DFT results

Compound  Case  Functional  Remark  ΔE vs. wurtzite film [meV per formula unit]
layered hexagonal ZnO alloyed with Ca (25% of the cation sublattice), flat layers imposed  epitaxially strained to the (0001) plane of the wurtzite phase at -3% biaxial strain, single Zn36Ca12O48 SQS  r2SCAN  not checked against measurements  267.4
layered hexagonal (held flat) Al0.67Sc0.33N with Y on 16.7% of the cation sites  clamped to the wurtzite phase's (0001) plane at +3% biaxial strain, one quasi-random Al24Sc16Y8N48 cell  HSE06 on r2SCAN+rVV10 geometries  not checked against measurements  64.1
layered hexagonal (held flat) GaN with Ca on 8.33% of the cation sites and Hf on 8.33% of the cation sites  clamped to the wurtzite phase's (0001) plane at -2% biaxial strain, one quasi-random Ga40Ca4Hf4N48 cell  PBEsol  not checked against measurements  514.6
layered hexagonal (held flat) GaN with In on 8.33% of the cation sites  clamped to the wurtzite phase's (0001) plane at -1% biaxial strain, one quasi-random Ga44In4N48 cell  HSE06 on r2SCAN+rVV10 geometries  not checked against measurements  614.1
(Mg, Si) co-doped layered hexagonal AlN with 8.33% Mg and 8.33% Si on the cation sites, layers held flat  epitaxially strained to the (0001) plane of the wurtzite phase at -3% biaxial strain, single Al40Mg4Si4N48 SQS  r2SCAN  not checked against measurements  664.9
layered hexagonal (held flat) AlN with Zn on 16.7% of the cation sites and Hf on 16.7% of the cation sites  clamped to the wurtzite phase's (0001) plane at -3% biaxial strain, one quasi-random Al32Zn8Hf8N48 cell  PBEsol  not checked against measurements  488.4
(Ca, Si) co-doped layered hexagonal AlN with 16.7% Ca and 16.7% Si on the cation sites, layers held flat  epitaxially strained to the (0001) plane of the wurtzite phase at 0% biaxial strain, single Al32Ca8Si8N48 SQS  r2SCAN+rVV10  not checked against measurements  484.4
layered hexagonal GaN alloyed with In (16.7% of the cation sublattice), flat layers imposed  epitaxially strained to the (0001) plane of the wurtzite phase at +3% biaxial strain, single Ga40In8N48 SQS  r2SCAN  not checked against measurements  414.6
layered hexagonal ZnO alloyed with Be (8.33% of the cation sublattice), flat layers imposed  epitaxially strained to the (0001) plane of the wurtzite phase at 0% biaxial strain, single Zn44Be4O48 SQS  r2SCAN  not checked against measurements  239.6
(Mg, Zr) co-doped layered hexagonal AlN with 8.33% Mg and 8.33% Zr on the cation sites, layers held flat  epitaxially strained to the (0001) plane of the wurtzite phase at -2% biaxial strain, single Al40Mg4Zr4N48 SQS  LDA  not checked against measurements  445.7
layered hexagonal (held flat) AlN with Mg on 16.7% of the cation sites and Si on 16.7% of the cation sites  clamped to the wurtzite phase's (0001) plane at -3% biaxial strain, one quasi-random Al32Mg8Si8N48 cell  HSE06 on r2SCAN+rVV10 geometries  not checked against measurements  642.6
(Mg, Ti) co-doped layered hexagonal AlN with 8.33% Mg and 8.33% Ti on the cation sites, layers held flat  epitaxially strained to the (0001) plane of the wurtzite phase at -2% biaxial strain, single Al40Mg4Ti4N48 SQS  PBEsol  not checked against measurements  438.0
layered hexagonal (held flat) AlN with Zn on 8.33% of the cation sites and Hf on 8.33% of the cation sites  clamped to the wurtzite phase's (0001) plane at -3% biaxial strain, one quasi-random Al40Zn4Hf4N48 cell  r2SCAN  not checked against measurements  587.5
(Ca, Ti) co-doped layered hexagonal AlN with 16.7% Ca and 16.7% Ti on the cation sites, layers held flat  epitaxially strained to the (0001) plane of the wurtzite phase at -2% biaxial strain, single Al32Ca8Ti8N48 SQS  PBEsol  not checked against measurements  430.1